First-principles data

Li6CdTl5 (space group Immm, orthorhombic) | DFT (r2SCAN) | real relative permittivity (n² − k²) at 633 nm: -25 | imaginary part of the dielectric function at 633 nm: 7.5